Calculated properties

| Compound | Space group | Functional | Result |
|---|---|---|---|
| Au2 Ba6 Cu1 Rh1 | R3 | r²SCAN | Ba 5d PDOS at E$_{F}$ (states/eV/Ba atom) 0.54; Rh 4d PDOS at E$_{F}$ (states/eV/Rh atom) 0.13; Cu 3d PDOS at E$_{F}$ (states/eV/Cu atom) 0.022; Au 5d PDOS at E$_{F}$ (states/eV/Au atom) 0.016 |
| Zr5Ru | C2/m | r²SCAN | Zr 4d PDOS at E$_{F}$ (states/eV/Zr atom) 1.09; Ru 4d PDOS at E$_{F}$ (states/eV/Ru atom) 0.49 |
| PbNbS2 | P63/mmc | r²SCAN | Pb 6s PDOS at E$_{F}$ (states/eV/Pb atom) 0.066; Pb 6p PDOS at E$_{F}$ (states/eV/Pb atom) 0.26; Nb 4d PDOS at E$_{F}$ (states/eV/Nb atom) 0.67; S 3p PDOS at E$_{F}$ (states/eV/S atom) 0.084 |
| CaPdGa4 | Cmcm | r²SCAN | Ca 3d PDOS at E$_{F}$ (states/eV/Ca atom) 0.27; Pd 4d PDOS at E$_{F}$ (states/eV/Pd atom) 0.17; Ga 4s PDOS at E$_{F}$ (states/eV/Ga atom) 0.059; Ga 4p PDOS at E$_{F}$ (states/eV/Ga atom) 0.27 |